Simulation summary

formula, system, method, ²⁷Al nuclear quadrupole coupling constant (NQCC) [MHz], atomic spin population (Voronoi partitioning) [electrons]
α-aluminum(III) oxide, "vanadium dopant on an aluminum site, charge 0, spin 1, about C3 symmetry, nucleus: Al with 6 O at 1.85 to 1.97 Å, 3.52 Å from the atom with the most spin, mean of 6 alike", r²SCAN on HSE06 geometries, 2.14, 0.002